When the surface reaction SiH$_3$SiH$_2$_ads → SiH$_3$_ads + SiH$_2$_ads over Mo(111) is calculated with rev-vdW-DF2 (remark: not checked against measurements), the energy change of the surface reaction, each species adsorbed on its own is -1.94 eV.
We ran RPBE//rev-vdW-DF2 on SiH$_2$Cl$_2$(ads) → SiH$_2$Cl(ads) + Cl(ads) on C54 TiSi$_2$(111) (Si termination, N(CH$_3$)$_2$ precoverage 3.7 nm⁻²) (surface cell area 1.36 nm²) (remark: not checked against measurements; an adsorbed state may be short-lived; it may split as it lands; the layer rearranges into a higher form than its reference, and a lower one may exist) and found that its energy change of the surface reaction, each species adsorbed on its own is 0.48 eV.
When HfCl4 adsorbed on a full inhibitor layer of acetylacetone (enol) (bound by Hacac → C5H7O2* + ½ H2; 2.7 per nm²), less one molecule per cell, on clean (110) surface of tungsten (1.48 nm² periodic slab, gas held at 10 Pa) is calculated with transition-state theory on optB88-vdW//r2SCAN+rVV10 (remark: not checked against measurements; with estimated vibrations), the log10 of the equilibrium site occupancy (fraction of sites) by the intact molecule at 250 °C, neglecting reactions is 0.0.
When the reaction [C6H5S]* + MoO2Cl2 → Cl* + [C6H5S]MoO2Cl at a full inhibitor layer of benzenethiol (bound by PhSH + NH2* → C6H5S* + NH3; 3.4 per nm²) on non-crystalline Si$_3$N$_4$ with 4.3 surface NH$_2$ and 4.3 surface NH per square nanometer (1.16 nm² periodic slab, gas held at 10 Pa) is calculated with transition-state theory on ωB97M-V//r2SCAN+rVV10 (remark: not checked against measurements; its edge-sharing tetrahedra may be unusually reactive; one patch of a glass that a learned potential made; the slab has a lower form; with estimated vibrations), the log10 of the site-normalized net reaction rate in s⁻¹ at 250 °C, with competing channels neglected is -12.2, the log10 of the site-normalized net reaction rate in s⁻¹ at 400 °C, with competing channels neglected is -9.8 and the log10 of the site-normalized net reaction rate in s⁻¹ at 550 °C, with competing channels neglected is -8.2.
We ran r2SCAN+rVV10 on r2SCAN geometries on an extra Zn atom in organosilicate glass (SiCOH) with one methyl group to three Si (charge +1, Fermi level at mid-gap, mean over cells' lowest sites) (remark: not checked against measurements; the glass is a bond-switching model) and found that its dissolution energy relative to bulk Zn is 2.33 eV and its solution energy relative to an isolated Zn atom is 0.64 eV.
We ran LAK on rock-salt TiC (remark: not checked against measurements) and found that its ρλ at constant λ is 23.0 ×10⁻¹⁶ Ω m².
We ran r2SCAN+rVV10 on the reaction O-H* + Ta(NMe2)5 → O-Ta(NMe2)4* + HNMe2 (Ta(NMe2)5 = pentakis(dimethylamido)tantalum) on amorphous SiO$_2$ with 4.1 OH/nm² (1.45 nm² supercell) (remark: one patch of a glass that a learned potential made; the slab has a lower form) and found that its Bader charge of the reacting O atom at the transition state is -1.55 e, its Bader charge of the reacting H atom at the transition state is 0.60 e, its Bader charge of the reacting Ta atom at the transition state is 2.64 e and its Bader charge of the reacting N atom at the transition state is -1.23 e.
When the scandium–bromine neutral-atom pair in isolation (zero of energy at infinitely separated atoms, lowest electronic state obtained) is calculated with scalar-relativistic CCSD(T) (remark: not checked against measurements), the interaction energy at a separation of 0.25 Å is 7975.2 eV, the interaction energy at a separation of 0.3 Å is 5203.8 eV, the interaction energy at a separation of 0.35 Å is 3602.1 eV, the interaction energy at a separation of 0.4 Å is 2563.0 eV, the interaction energy at a separation of 0.45 Å is 1796.8 eV and the interaction energy at a separation of 0.5 Å is 1294.3 eV.
When SrPdSi in P213 (r2SCAN structure) is calculated with HSE06 + Boltzmann transport with a constant mean free path (remark: the same calculation in r2SCAN missed its lab check), the apparent carrier conc. n$_{Hall}$ at 295 K (from magnitude of avg. R$_H$) is 0.533 ×10²² cm⁻³ and the 295 K Hall mobility per nm of MFP is 2.85 cm2/V·s.
We ran hybrid DFT (HSE06) on Mg at the Hf position in monoclinic HfO$_2$ in P2$_1$/c (spin magnetic moments of 1 and 0 μB in charge states +1 and 0, respectively) (remark: the same atoms are lower as another defect) and found that its generalized coordinate change ΔQ, charge states +1/0 is 2.75 amu^½ Å and its largest shift in atomic position between the relaxed +1 and 0 charge states is 0.19 Å.
When the reaction Ru(OH)* → RuO* + H* on Ru(10-15) is calculated with r2SCAN+rVV10//rev-vdW-DF2 (remark: this method puts whole depositions too far uphill), the energy change of the surface reaction, each species adsorbed on its own is -0.46 eV.
When an O atom (neighbours Ga at 1.79 Å (which has 3 O), In at 2.14 Å (5 O), In at 2.25 Å (6 O); 1.99 Å from the defect) at an O vacancy (charge +2; the missing O was bonded to 1 In and 2 Ga; nearest metals Ga at 2.2 Å, In at 2.5 Å, Ga at 2.7 Å, Ga at 3.2 Å and In at 3.7 Å) in InGaZnO$_4$ quenched into the amorphous state at 3 K ps⁻¹ is calculated with HSE06 ΔSCF on r2SCAN geometries (remark: not checked against measurements; a learned potential made the glass; includes a lasting rearrangement of the glass; without the cell's charged background, about 0.2 eV higher per unit of positive charge), the O 1s BE shift vs. mean O BE of the defect-free film is 0.44 eV.
When oxygen vacancies in β-Ga$_2$O$_3$ (3-fold O site with 2 octahedral Ga neighbors, q = 0, defect density 1e20 cm^-3, cell with b < c < a) is calculated with PBEsol (partly with r2SCAN force constants) + T-matrix and Boltzmann transport (remark: the same calculation in r2SCAN missed its lab check; a lower structure may have been missed; this charge state may not be the stable one), the κ$_L$ along a at room temperature is 10.2 W/(m·K), the phonon thermal conductivity in the b direction at room temperature is 16.7 W/(m·K) and the phonon thermal conductivity normal to the (001) plane at room temperature is 13.6 W/(m·K).
We ran B2GP-PLYP-D3(BJ)//ωB97X-D3(BJ) on NiF(OH) → Ni(OH) + F (gas phase) (remark: not checked against measurements; spin-contaminated; an electronic state is unsure) and found that its bond dissociation energy at 0 K is 5.47 eV.
We ran optB88-vdW//rev-vdW-DF2 on dissociation of adsorbed SiClF$_3$ into adsorbed SiClF$_2$ and an adsorbed F atom on Si-terminated IrSi(011) (axes b < a < c) (remark: the same calculation in rev-vdW-DF2 missed its lab check) and found that its reaction barrier measured from the adsorbed reactant is 0.71 eV and its E$_a$,app (from the gas-phase reactant) is 0.32 eV.
We ran ωB97M-V/C-PCM//B3LYP-D4 on the aqueous InCl$_2$(H$_2$O)-AsH$_2$ + H$_3$PO$_4$ reaction (In–As cleavage, InAs cluster model) (3 additional explicit water molecules, 1 M etchant, pathway in which the metal first binds the incoming group) (remark: this method missed its lab check; includes the metal's uptake of water; the metal may hold too few waters) and found that its G(reactant complex) − G(separated reactants) at 25 °C is 15.6 kJ mol⁻¹, its Gibbs free energy of the first transition state (In-O bond formation) relative to the separated reactants at 25 °C is 18.6 kJ mol⁻¹, its ΔG(INT1) at 25 °C relative to separated reactants (scissile bond intact, incoming non-water ligand coordinated to the metal) is 4.0 kJ mol⁻¹, its relative free energy of the second transition structure (H transfer) at 25 °C, with the sum of the isolated reactants set to zero is 77.5 kJ mol⁻¹, its free energy of intermediate 2, with the bond unbroken and a new non-aqua ligand on the metal centre, relative to the isolated reactants at 25 °C is 4.2 kJ mol⁻¹ and its ΔG(TS3, In–As cleavage) vs. separated reactants at 25 °C is 25.1 kJ mol⁻¹.